DFT results

- S-substituted tetragonal Hf₀.₅Zr₀.₅O₂ (P42/nmc) with S on 1.56% of the anion sites, fully relaxed Hf₁₆Zr₁₆O₆₃S supercell, one special quasi-random structure: r²SCAN+rVV10 average effective coordination number of S 3.9, mean bond distance of S to its bonded neighbours 2.494 Å